Calculated properties

| Compound | Symmetry | System | Functional | Remark | Result |
|---|---|---|---|---|---|
| NiO | R-3m | substitutional S impurity at the O site (SO), sublattice concentration 1/14 | PBEsol | - | net μ_spin per cell 0.000 Bohr magnetons; maximum site-projected spin moment 1.301 Bohr magnetons |
| cubic perovskite KVF₃ | - | substitutional Ba impurity at the K site (Ba_K), sublattice concentration 1/8 | PBEsol | not the ground state | net μ_spin per cell 25 Bohr magnetons; maximum site-projected spin moment 2.417 Bohr magnetons |
| Cu2MoO5 | C2/m | neutral O vacancy (1-fold site), 32-atom cell | r2SCAN+rVV10 | - | net μ_spin per cell 6 Bohr magnetons; maximum site-projected spin moment 0.625 Bohr magnetons |
| Mg2TaN3 | C2/c | Si substituting for N (next to 3 Mg and 2 Ta), 1 in 24 | PBEsol | - | net μ_spin per cell 0.996 Bohr magnetons; maximum site-projected spin moment 0.100 Bohr magnetons |
| Mg₆LaCu₂ | P4/mmm | substitutional Mn impurity at the Cu site (MnCu), Mn doping level: 25% | PBEsol+SOC | - | net μ_spin per cell 3.371 Bohr magnetons; maximum site-projected spin moment 3.553 Bohr magnetons; largest absolute orbital contribution to an atom's magnetic moment 0.006 Bohr magnetons |
| Mn₂Sn₃O₈ | C2/m | substitutional P impurity at the O site (PO) (next to 3 Sn), sublattice concentration 1/16 | r2SCAN | - | net μ_spin per cell 19 Bohr magnetons; maximum site-projected spin moment 4.290 Bohr magnetons |
| Pd₇Au | Fm-3m | substitutional Co impurity at the Pd site (CoPd) (next to 2 Au and 10 Pd), Co doping level: 14.3% | rev-vdW-DF2+SOC | doubtful | net μ_spin per cell 4.019 Bohr magnetons |
| Sr₂SiO₄ | Fddd | substitutional Ga impurity at the Si site (GaSi), sublattice concentration 1/6 | r2SCAN+rVV10 | - | net μ_spin per cell 1 Bohr magnetons; maximum site-projected spin moment 0.138 Bohr magnetons |
| K₅LiSb₂ | R-3m | substitutional Mg impurity at the Li site (MgLi), sublattice concentration 1/4 | r2SCAN | doubtful | net μ_spin per cell 0.250 Bohr magnetons; maximum site-projected spin moment 0.025 Bohr magnetons |
| CaF₂ | Fm-3m | substitutional Nb impurity at the Ca site (NbCa), sublattice concentration 1/8 | GAM | - | net μ_spin per cell 1 Bohr magnetons; maximum site-projected spin moment 0.781 Bohr magnetons |
| CaSi₂O₅ | P-1 | substitutional Fe impurity at the Si site (FeSi) (site 5 of 5), sublattice concentration 1/8 | r2SCAN+rVV10 | - | net μ_spin per cell 4 Bohr magnetons; maximum site-projected spin moment 3.129 Bohr magnetons |
| RbKSr₂I₆ | R3 | substitutional Te impurity at the I site (TeI) (site 1 of 2), sublattice concentration 1/18 | mBJ | - | net μ_spin per cell 1 Bohr magnetons; maximum site-projected spin moment 0.482 Bohr magnetons |